First-principles data

Calculations on the (10-11) surface of Cu4Al (R-3m) (9.0 Å film) with LDA yield a density of states within about 0.2 eV of the Fermi level of 0.338 states/eV per atom.
With SevenNet-l3i5 (machine-learned potential), we obtain for Ga5AlP3N3 (No. 8) a longitudinal speed of sound in a polycrystal of 5.417 km/s, a transverse speed of sound in a polycrystal of 2.868 km/s and an elastic Debye temperature of 382.8 K.
With vdW-DF-cx, we obtain for the (1 0 0) face of magnesium lead oxide MgPbO2 (No. 129) (6.4 Å slab) an electron affinity of 3.47 eV.
Calculations on L12 TiRh3 with r2SCAN yield a density of states within about 0.4 eV of the Fermi level of 0.801 states/eV per atom.
With r2SCAN, we obtain for the (001) surface of CsI3 (Pnma) (15.1 Å film) an ionization energy of 6.21 eV.
Calculations on the (10-10) surface of Hf2ZrC3 (P-3m1) (11.3 Å film) with r2SCAN yield a work function of 3.83 eV.
Calculations on neutral H at an interstitial site (H_i) in α-cristobalite silicon(IV) oxide (No. 92) (in the silicon-rich limit, using a cell of 24 atoms) with MACE-MPA-0 (machine-learned potential) yield a defect formation energy of 2.38 eV.
With PET-OMAD-S (machine-learned potential), we obtain for MoSiC2 (P63mc) a shear modulus (Hill average) of 75.69 GPa, a Young's modulus (Hill average) of 202.9 GPa, an elastic constant C11 of 318.1 GPa, an elastic constant C12 of 139.3 GPa, an elastic constant C13 of 142.8 GPa and an elastic constant C33 of 436.3 GPa.
Calculations on a free-standing 2D crystal of rhombohedral moly disulfide (3-layer) with PBE+D3(BJ) yield a calculated smallest direct gap of 1.615 eV.
Calculations on KNaH2SeS (No. 6) with PBEsol (remark: doubtful: it includes the strain energy of another functional's geometry) yield an energy of mixing from KNaH2S2 and KNaH2Se2 in the Pm structure of 2.935 meV/atom.
Calculations on the (11-20) surface of PdNiBi2 (P-3m1) (4.2 Å film) with PBE yield a density of states within about 0.2 eV of the Fermi level of 0.533 states/eV per atom.
Calculations on CdZnSSe(11-20) surface (No. 156) (6.2 Å slab) with revPBE yield an ionization energy of 5.90 eV.
With PBE, we obtain for a neutral vacancy on the Mg sublattice (V_Mg) in wurtzite magnesium telluride (36-atom supercell) a net spin moment of the cell of 2 μB and a largest spin moment on one atom of 0.201 μB.
Calculations on the (1 1 0) face of scandium yttrium nitride ScYN2 (No. 123) (7.0 Å slab) with vdW-DF-C09 (remark: doubtful: the gap is so narrow that the bands may be crossed or inverted) yield a calculated band gap of 0.05 eV.
Calculations on N substituting for C (site 4 of 4) in VSi3C4 (P3m1) (1 in 16) with PBE yield a substitution energy of -1.16 eV.
Calculations on Sr incorporated on the K sublattice (Sr_K) in elpasolite Rb2KFeF6 (substitution level 1/4) with PBEsol yield a net spin moment of the cell of 19 μB and a largest spin moment on one atom of 3.807 μB.
Calculations on Si incorporated on the N sublattice (Si_N) in a sheet of boron nitride (substitution level 1/16) with PBEsol yield a net spin moment of the cell of 1 μB and a largest spin moment on one atom of 0.148 μB.
Calculations on P substituting for C in TiHfCN (R3m) (1 in 7) with PBEsol yield a lattice constant a of 3.164 Å, a lattice constant c of 15.38 Å, a mean distance from the doped site to its 6 nearest neighbours of 2.392 Å and a change in volume per atom of 3.467 %.
Calculations on the (10-10) surface of MoGe (P6/mmm) (6.2 Å film) with revPBE yield a work function of 4.05 eV.
With PBEsol, we obtain for the (1 1 0) face of LiBi intermetallic (No. 123) (9.4 Å slab) (remark: doubtful) a density of states within about 0.2 eV of the Fermi level of 0.457 states/eV per atom.
Calculations on CaH4CdO4 (No. 10) with PBE+D3(BJ) yield an energy of formation of -1.52 eV/atom.
Calculations on B substituting for C in β-K2CO3 (C2/c) (25% B) with PBEsol yield a net spin moment of the cell of 0.992 μB and a largest spin moment on one atom of 0.189 μB.
Calculations on Sb incorporated on the Zn sublattice (Sb_Zn) (site 4 of 4) in BeZn4SeTe4 (No. 8) (substitution level 1/12) with PBEsol (remark: doubtful: the moment doesn't fit the electron count, so bands are partly filled on this k-mesh) yield a net spin moment of the cell of 0.540 μB and a largest spin moment on one atom of 0.105 μB.
With PBE, we obtain for neutral Al on the As site (Al_As) in ordered AlAs0.5P0.5 (No. 115) (32-atom supercell, referenced to the pure elements) a defect formation energy of 3.78 eV.
With PBEsol, we obtain for ordered Mg0.25Zn0.75O (No. 8) a hole mass (harmonic mean over directions) of 0.666 m_e.
Calculations on the (010) surface of Zr4CN (Cmmm) (15.3 Å film) with PW91 yield a density of states within about 0.2 eV of the Fermi level of 0.683 states/eV per atom.
Calculations on Ti3WCN (Imm2) with BLYP yield a density of states within about 0.4 eV of the Fermi level of 0.544 states/eV per atom.
Calculations on a (110) film of Co (about 8 Å thick, with Ir for the outermost Co) with PBE+rVV10L yield a work function of 5.23 eV.
With PBE, we obtain for calcium disilicide (No. 70) (remark: doubtful) a density of states within about 0.4 eV of the Fermi level of 0.270 states/eV per atom.
Calculations on a (110)-oriented slab of gallium monophosphide (t ≈ 10 Å, outermost P atoms replaced with Sb) with r²SCAN+SOC (remark: doubtful: the gap is so narrow that the bands may be crossed or inverted) yield a calculated band gap of 0.14 eV.
Calculations on ordered Hf0.5Zr0.5(11-20) surface (No. 187) (4.8 Å slab) with r2SCAN yield a density of states within about 0.2 eV of the Fermi level of 1.007 states/eV per atom.
With PBE, we obtain for a neutral vacancy on the Si sublattice (V_Si) in C11b tungsten silicide (27-atom supercell) a density of states within about 0.4 eV of the Fermi level of 0.324 states/eV per atom.